Computed values

compound & method & remark & thermodynamic threshold (T = 0 K) [eV] \\
\hline
gas-phase dissociative electron attachment e⁻ + Mo(NtBu)F → MoF⁻ + NtBu & PBE0-D3(BJ)//ωB97X-D3(BJ) & not checked against measurements; a ground state's spin is unsure & 4.03 \\